Calculated properties

monolayer PtSSe on monolayer HfS2, S-Pt-Se from the bottom, in AbC CbA stacking, sites labeled bottom to top, uppercase for anions and lowercase for cations, strained to the same lattice parameter; r²SCAN+rVV10 (remark: not checked against measurements); energy referenced to the AbC AcB stacking order 79.50 meV per unit cell; spacing of the atomic planes bounding the van der Waals gap 3.622 Å; potential step ΔV (upper minus lower vacuum) 812.9 mV
the reaction CHCOH* → CHCO* + H* on Al/Ru-terminated RuAl(110); harmonic transition-state theory on optB88-vdW//rev-vdW-DF2 (remark: the same calculation in rev-vdW-DF2 missed its lab check on barriers); log10 of the forward rate constant in s⁻¹ at 200 °C 5.2; log10 of the forward rate constant in s⁻¹ at 300 °C 6.7; log10 of the forward rate constant in s⁻¹ at 400 °C 7.7; log10 kb (s⁻¹ per site, unit coverages) at 300 °C 2.1; log10 of the fraction of gas-phase collisions with the surface that lead to reaction at 300 °C 0.0
aqueous cleavage of the Si-O bond of Si(C6H5)(OH)2-OSiH3 (a cluster model of a low-k film or a silane's monolayer) by HF2⁻, plus 3 explicit H2O, etchant conc. 1 M, proceeding associatively; ωB97M-V/SMD//B3LYP-D4 (remark: this method missed its lab check); electronic energy of the post-reactive complex measured from the reactants at infinite separation -68.7 kJ mol⁻¹
AlF3, recoiling Al atom, α-AlF3 structure, bonded to 6 F, 176-atom cell at 0 K, kicked about 3° off [10-10], 40° from pointing at a bonded neighbour, on a line that passes 1.1 Å from the F atom 1.4 Å ahead, one trajectory after a recoil of 81 eV; r²SCAN molecular dynamics; PKA displacement at t = 36.15 fs 5.99 Å; PKA displacement at t = 53.98 fs 6.29 Å; PKA displacement at t = 80.65 fs 6.61 Å; PKA displacement at t = 121.65 fs 6.12 Å; PKA displacement at t = 182.99 fs 5.90 Å; PKA displacement at t = 269.62 fs 4.87 Å
CH3 on Al/Ni-terminated NiAl(110) with 1.2 iPr-dad nm⁻² preadsorbed, 1.64 nm² cell, iPr-dad: 1,4-diisopropyl-1,4-diazabutadiene; rev-vdW-DF2 (remark: this method missed its lab check on clean surfaces); binding energy to the surface (negative if bound) -1.69 eV
NiSi2 (space group Fm-3m), interstitial Al; optB86b-vdW on r²SCAN geometries (remark: not checked against measurements; it pushes an atom of Si off its site); dissolution energy of Al, referenced to bulk Al 3.04 eV
wurtzite GaN (space group P63mc), Ca on Ga's site next to interstitial Be, charge +1, C1 but nearly Cs symmetry, further mode above the host's phonon bands: the highest of 2, largest on an N with 3 Ga and 1 Ca as neighbours; r2SCAN (remark: further local modes may be missing); mode frequency (harmonic) 766 cm⁻¹
C2 on η2-CuAl(001) with mixed Al/Cu termination (cell axes ordered b < c < a); r²SCAN+rVV10//rev-vdW-DF2 (remark: the same calculation in rev-vdW-DF2 missed its lab check); reaction energy of formation from gaseous CH4 and gaseous H2 4.35 eV